Computed values

Q: What does DFT-r2SCAN give for AlSBr (P213)?
A: The G is 7 GPa and the E-modulus is 16 GPa.

Task: estimate the DFT-HSE06 result for Ti3Ta4W12Ru4Os4Sn3 (Cmmm).
Answer: calculated band gap 0.00 eV